Q: What does HSE give for the (010) surface of Ga6P5Sb in Cm (5.9 Å film)?
A: The E_vac − E_CBM is 4.7 eV.

Q: What does r²SCAN give for SrRh2Sn2(100) in I4/mmm (8.8 Å film)?
A: The average nearest-neighbor distance ⟨dNN⟩ is 2.726 angstrom, the film thickness measured between the outermost atomic centers is 7.235 angstrom and the separation of the closest pair of atoms is 2.556 angstrom.

Task: estimate the HSE result for a neutral Ni-on-Co antisite (next to 11 Co and 1 Ni) in Co8Ni in I4/mmm (27-atom cell) (remark: doubtful: the cells may be in different spin or electronic states, so their differences needn't come from the stated change).
Answer: N(E) within ~0.4 eV of EF 0.255 states/eV per atom, spin polarization P close to the Fermi level -40.88 %, total spin moment per cell 47.8 μB and largest on-site spin moment 2.077 μB

Task: estimate the r²SCAN result for neutral Ti(Hf) in HfTi4N4 in I4/m (36-atom cell).
Answer: average outward displacement of the defect's nearest neighbors -0.055 angstrom and maximum host-atom displacement 0.055 angstrom

Q: What does TM give for CaMgAuIn in Cmc2_1?
A: The calculated electronic band gap is 0.0 eV.

Q: What does GGA-PBEsol give for Si(As) (7-fold site) in CaAs2 in Pnma (1 in 16)?
A: The ΔE_sub is 0.8 eV.

Task: estimate the PET-OMat-S (machine-learned potential) result for Mg3VRh4 in P4/mmm.
Answer: bulk modulus B 126 GPa

Q: What does r²SCAN give for ordered Sn0.25Si0.25Ge0.5(10-10) in P-3m1 (14.3 Å film, hydrogen-capped)?
A: The film thickness t between the outermost non-hydrogen atom centers is 13.31 angstrom and the shortest distance between non-H atoms is 2.334 angstrom.

Q: What does PET-OMat-S (machine-learned potential) give for Ba2Sr8Mg in C2/m?
A: The ΔHf is 0.0 eV/atom.

Q: What does WC give for ordered InAs0.2Sb0.8(100) in I-4 (15.2 Å film)?
A: The IP is 4.2 eV.

Task: estimate the r²SCAN result for Sn substituting for As (next to 1 As and 3 Re) in Re3As7 in Im-3m (1 in 28).
Answer: a-axis length 8.818 angstrom, mean distance between the dopant and its 4 nearest neighbours 2.691 angstrom and change in average atomic volume 0.706 %

Q: What does HSE give for CoPt4Ni in P4/mmm?
A: The total magnetic moment per atom is 0.7 Bohr magnetons per atom.

Q: What does HSEsol give for Ag3InSn2 in Cmcm?
A: The N(E) within ~0.4 eV of EF is 0.292 states/eV per atom.

Q: What does optB88-vdW give for ZrV4Ru5 in P4/mmm?
A: The calculated electronic band gap is 0.0 eV.

Task: estimate the vdW-DF2 result for a film with its surfaces parallel to the (100) planes of Ba3Al2GeSi (about 11 Å thick (on the ordered crystal's own axes), with Cd for the outermost Al).
Answer: N(E) within ~0.2 eV of EF 0.580 states/eV per atom

Q: What does HSE give for Ca3N2 in P-3m1?
A: The calculated electronic band gap is 2.7 eV.
Experiment gives Ca3N2 (α, anti-bixbyite, Ia-3) a band gap of 1.55 eV.